DFT results

[r2SCAN0] dimagnesium silicide (Mg₂Si) in #225, biaxially strained by +2% in the (111) plane: calculated band gap = 1.24 eV [measured: unstrained Mg2Si (antifluorite, Fm-3m): band gap 0.78 eV]
[HSE12] BaNdN in #129: magnetic moment per atom = 1.02 μB per atom